HISS run on threefold-coordinated Ge atom with three Ge neighbors close to the interface of Ge(001) with nitrided GeO₂, distance from interface 2 into the Ge: 0.9 Å (remark: one site in one model; the same calculation in HSE06 failed its lab check on Si and SiC) finished: transition level above valence band of Ge (0/-1) = 0.31 eV
TASK run on N_Ge at a Ge dangling-bond site backed by three Ge atoms near the Ge(001)/Al₂O₃ interface, d = 0.5 Å into Ge, interface 2: lower Ge(001)/Al₂O₃ (remark: one site in one model; the same calculation in HSE06 missed its lab check) finished: transition level above valence band of Ge (0/-1) = 0.63 eV
HSE06 run on Ge_2O≡Ge dangling bond near the Ge(001)/HfO₂ interface, d = 0.3 Å into Ge, interface 2: lower Ge(001)/HfO₂ (remark: one site in one model; one charge is only metastable; this method failed its lab check on Si and SiC) finished: transition level above valence band of Ge (+1/0) = -0.26 eV
TASK run on interstitial H near the interface of pseudomorphic Ge on Si(001), 2.7 Å into the Si from interface 1, bonded to 1 Ge + 1 Si at charge +1, bonded to 1 Si at charge -1 (remark: one site in one model; one charge is only metastable; the same calculation in HSE06 missed its lab check) finished: transition level above valence band of Ge (0/-1) = -0.54 eV